Computed values

Task: estimate the PBEsol result for the (100) face of indium monobismuthide (InBi) (space group P4/nmm, No. 129) (7.3 Å film).
Answer: workfunction 3.96 eV

Q: What does PBE give for Fe4Pt4Ni3Pd (space group P1, No. 1)?
A: The formation enthalpy is -0.14 eV/atom.

Task: estimate the MACE-MPA-0+D3(BJ) (machine-learned potential) result for Sc on the Al site in BAlP2 (space group P3m1, No. 156) (1 in 9).
Answer: substitution energy E_sub -0.13 eV

Q: What does SevenNet-0 (machine-learned potential) give for Ti on the In site (4-fold site) in In2CS (space group P3m1, No. 156) (under +1% of biaxial strain in the (0001) plane (on the ordered crystal's own axes), 1 in 18)?
A: The substitution energy E_sub is -1.96 eV.

Task: estimate the PBE result for the (11-20) surface of Cd3S2Se (space group P3m1) (4.3 Å film).
Answer: valence band maximum below the vacuum level 5.91 eV

Q: What does rev-vdW-DF2 give for a 2D sheet of LiSbO2 (space group P4mm, No. 99) (4 layers)?
A: The energy of cleavage is 0.24 J/m2.

Task: estimate the PBE result for the (11-20) face of silver bismuth disulfide (AgBiS2) (space group R-3m, No. 166) (6.2 Å film).
Answer: valence band maximum below the vacuum level 5.12 eV

Q: What does r²SCAN+D3(BJ) give for a neutral missing Zr atom (site 2 of 4) in Hf4Zr4C3N5 (space group P1, No. 1) (32-atom cell, from the pure elements) (remark: doubtful: it includes the strain energy of another functional's geometry)?
A: The ΔE_f is 4.50 eV.